Computed values

ZrTi₂SSe₅ in P3m1, #156 by r²SCAN+rVV10 => D(E) averaged from about 0.2 eV below to about 0.2 eV above EF 0.143 states/eV per atom
ordered LaZnGe₀.₅Sn₀.₅ in P6̄m2, #187 by HSE06 => D(E) averaged from about 0.2 eV below to about 0.2 eV above EF 0.522 states/eV per atom
infinite-layer SrCuO₂ in P4/mmm, #123, +1.5% [100] uniaxial strain by r²SCAN+D3(BJ) => D(E) averaged from about 0.2 eV below to about 0.2 eV above EF 0.175 states/eV per atom, average vF 6.874 10⁵ m/s
W₄Cr in I4/m, #87 by PBEsol => D(E) averaged from about 0.2 eV below to about 0.2 eV above EF 0.550 states/eV per atom, Hill shear modulus 142.3 GPa, isotropic Young's modulus in the Voigt–Reuss–Hill (VRH) scheme 370.5 GPa, C11 505.0 GPa, C12 227.0 GPa, C13 200.7 GPa